HSE gives P substituting for Ni in NiWO4 (P2/c) (1 in 4) (remark: not the ground state) a unit cell dimension a of 4.676 Å, a cell parameter along the b axis of 5.660 Å, a length of lattice vector c of 5.049 Å, a mean distance between the dopant and its 6 nearest neighbours of 2.137 Å and an atomic volume change ΔΩ/Ω_0 of 3.861 %.